Computed values

When Pt2Al3 (P-3m1) is calculated with r2SCAN + defect scattering theory (remark: not checked against measurements; spin-orbit coupling would change it), the specific residual resistivity of excess Pt present as Pt_i, per at.% at low concentration is 28.8 μΩ cm.

When PtSi (Pnma) is calculated with r2SCAN + defect scattering theory (remark: not checked against measurements; the crystal distorts easily, so it may depend on the cell), the dilute-limit residual resistivity increase per at.% of excess Pt, off-stoichiometry accommodated by vacancies on the Si sublattice is 33.6 μΩ cm and the dilute-limit residual resistivity increase per at.% of excess Si, off-stoichiometry accommodated by vacancies on the Pt sublattice is 73.2 μΩ cm.

When PtAl (P2$_{1}$3, #198) is calculated with PBEsol + defect scattering theory (remark: not checked against measurements; only the initial slope, as a whole at.% may add far less; may not be converged with the cell's size; spin-orbit coupling would change it), the dilute-limit residual resistivity increase per at.% of excess Pt, off-stoichiometry accommodated by Pt antisites on the Al sublattice is 55.9 μΩ cm.